Calculated properties

LAK run on Bi2Sb2SeSTe4, Pb dopant on a Sb site (PbSb) (site 2 of 2) in a sheet, 1-in-4 replacement (remark: doubtful) finished: electron work function = 6.15 eV
DFT (PBE) run on 6H-ZnS, (10-10) surface, t_film = 7.8 Å finished: mean NN distance = 2.237 angstrom, film thickness t from the outermost nuclear positions = 7.167 angstrom, minimum distance between any two atoms = 2.097 angstrom
DFT (PBE) run on Au3CuSn4 in C2/m, (100) surface, t_film = 11.0 Å finished: mean NN distance = 2.691 angstrom, film thickness t from the outermost nuclear positions = 10.38 angstrom, minimum distance between any two atoms = 2.611 angstrom
DFT (PBE) run on Ag2Ni3Sn2 in C2/m, (001) surface, 15.2 Å film finished: surface energy σ = 0.99 J/m²
DFT (r2SCAN) run on LaNiZnSi in Cmmm, (100) surface, 6.2 Å film finished: computed electronic band gap = 0.00 eV
DFT (PBE) run on ScGa in Pm-3m, (110) surface, t_film = 4.7 Å finished: density of states within about 0.2 eV of the Fermi energy = 1.043 states/eV per atom
r²SCAN+rVV10 run on CdZnO2 in Pmn21, neutral native O interstitial (O_i), supercell size: 32 atoms finished: computed largest spacing between adjacent energy levels near the Fermi level = 0.645 eV, computed energy of the lowest unoccupied state relative to the highest occupied state = 0.645 eV
r²SCAN+rVV10 run on L10 NiFe in P4/mmm, (101) surface, 8.2 Å film finished: density of states within about 0.2 eV of the Fermi energy = 0.732 states/eV per atom, spin polarisation near the Fermi level = -60.77 %, largest atomic spin magnetic moment = 3.119 Bohr magnetons